Simulation summary

diamond(111), with one H on each top C atom, etch step (*C)3CH + HCl(g) → (*C)3CCl + H2(g) (HCl replacing H), 0.88 nm² cell | rev-vdW-DF2//r2SCAN+rVV10 (remark: not checked against measurements) | pre-reaction adsorption energy (negative = favorable): -0.13 eV | reaction energy ΔE_r (free reactants → free products): 0.52 eV | energy change on forming the adsorbed products from the separated reactants: 0.47 eV | energy required to desorb the volatile reaction product: 0.05 eV
ScAl [Pm-3m], free-standing 1.08 nm diameter [100] nanowire, 16 atoms per repeat, as Al8Sc8, 300 K, current along the wire, by projection on atomic spheres | r²SCAN (remark: magnetic here, unlike the bulk, perhaps spuriously; functionals differ widely on its moments; its moments gain little, and may vanish with more k-points) | proportion of the total ballistic conductance G_bal on atoms with reduced coordination: 77.0 %
dissociation of SiH2Cl2* into SiH2Cl* and Cl* on the Si-terminated Mo3Si(110) surface precovered with 8.9 Si atoms/nm², 1.35 nm² surface supercell | harmonic transition-state theory on r2SCAN+rVV10//rev-vdW-DF2 (remark: the same calculation in rev-vdW-DF2 missed its lab check on clean surfaces' barriers) | log10 of the forward rate constant in s⁻¹ at 200 °C: 4.7 | log10 of the forward rate constant in s⁻¹ at 300 °C: 5.9 | log10 of the forward rate constant in s⁻¹ at 400 °C: 6.8 | log10 of the backward rate constant in site⁻¹ s⁻¹ at 300 °C and unit coverages: -1.6 | reactive sticking coefficient at 300 °C (log10): -6.1
Ni segregated at the Σ3 (112)[1-10] symmetric tilt grain boundary in fcc Al, 1 solute atom per 0.78 nm² | r²SCAN (remark: only its sign was checked against measurements; may depend on the cell's size) | Rice-Wang change in work of separation per solute atom, solute at its most stable site on either fracture surface (negative if embrittling): 0.63 eV | change in work of separation per unit area (solute at its most stable site on either fracture surface): 0.13 J m⁻²
otherwise hydrogen-saturated 2×1 silicon (001) surface, band of the rock of GeH3 bonded to Ge (mixed with the rock of GeH3 bonded to Si; 2 modes per cell) at the reacting site after the step Ge2H6(g) → GeH3* + GeH3* (at neighbouring atoms of two dimers in one row (bare Si and bare Ge)), 2.4 nm² supercell | rev-vdW-DF2 (remark: not checked against measurements; the product may have lower forms) | absolute IR intensity A per cell (E-field perpendicular to the surface): 1.5 km/mol
rutile GeO2 [P42/mnm], Pd migration by the interstitial mechanism, path: the lowest for long-range travel along one line, charge 0 | GGA-PBEsol (remark: a rival form or path lies close; not checked against measurements) | pressure derivative of the migration barrier, dE_m/dP: 1.3 Å3 | ∂E_m/∂ε_biax in the (001) plane, tensile strain positive: -86 meV/% | lowest (signed) strain coefficient of the migration energy among orientations, under uniaxial tension along [100]: -36 meV/% | maximum strain derivative of the migration barrier over orientations, uniaxial stress along [100] (tensile strain positive): -6 meV/%
non-crystalline Ga-Zn oxide of metal composition Ga:Zn = 2:1, O atom (bonded to 2 Ga and 1 Zn at 1.82 to 2.03 Å) (the lower in coupling of 2 such), sample 3, generated by quenching, no defect introduced | r2SCAN with semicore states (remark: such values missed their lab check; a learned potential made the glass; the sign means little, as η is near 1) | ¹⁷O quadrupolar coupling constant C_Q: -5.16 MHz
Si3≡C• dangling bond near the SiO2/4H-SiC polar-face interfaces, model 3, 0.7 Å into the 4H-SiC from interface 2, the C face, (000-1), of 4H-SiC against SiO2, total charge 0, reaction: C• + H2 → C-H + H | HISS (remark: one path at one site in one model; the same calculation in HSE06 missed its lab check) | energy change from the isolated neutral dangling bond and gaseous H2 to the initial state: 0.12 eV | E_TS − E(DB⁰) − E(H2, gas): 0.50 eV | final-state energy relative to the isolated neutral dangling bond and gas-phase H2: 0.16 eV | reaction energy from isolated reactants to isolated products: 0.03 eV
(0001)-oriented α-Al2O3 with a hydroxylated surface (15.3 bridging OH sites/nm²), band of the O-H stretch of OH bonded to two Al (the higher in wavenumber of 2 such; 2 modes per cell) at the reacting site before the step O-H* + HfBr4 → O-HfBr3* + HBr, 1.4 nm² supercell | r2SCAN+rVV10 (remark: such values missed their lab check in r2SCAN+rVV10) | ω_harm (intensity-weighted mean): 3865 cm⁻¹ | fundamental frequency in the Morse oscillator model: 3678 cm⁻¹ | harmonic wavenumber after deuteration (H → D): 2813 cm⁻¹
wurtzite AlN [P63mc], Si on Al's site next to Y on Al's site, charge -1, C1 symmetry, atom: the defect's Si, with 4 N and 1 Al as neighbours | r²SCAN | on-site IFC along the stiffest principal axis (rest of the lattice fixed): 28.3 eV/Å² | self-force constant along the middle principal axis with the rest of the lattice frozen: 22.8 eV/Å² | on-site force constant along the softest direction (all other atoms fixed): 12.2 eV/Å²
trigonal divanadium nitride [P-31m], diffusion of interstitial Ti | r²SCAN (remark: not checked against measurements; a lower path may be missing) | barrier to long-range 3D migration: 1.65 eV | transition-state solution energy of Ti, highest saddle, vs. elemental bulk Ti: 6.34 eV | migration barrier for purely interstitial diffusion, without occupying a host lattice site: 0.98 eV
Ir(111), with a quarter layer of O in fcc hollows (2×2), band of the rock of CH2 bonded to C and Ir (mixed with the skeletal bend at C bonded to three C and Ru; one mode per cell) at the reacting site after the step Ru(EtCp)2 → C14H17Ru* + H* (Ru(EtCp)2 dissociates at a C-H bond of an ethyl's CH3), 1.0 nm² cell | r2SCAN+rVV10 (remark: the product may have lower forms) | share of the assigned vibration in the band: 46 %